Computed values

DFT (LDA) run on cubic C1 In2 Ni6 (111) [Fm3̄m], d_slab = 8.6 Å finished: electron work function = 5.0 eV
DFT-PBEsol run on HfW3C4 [C2/m], (010) surface, 4.7 Å film finished: electron work function = 4.5 eV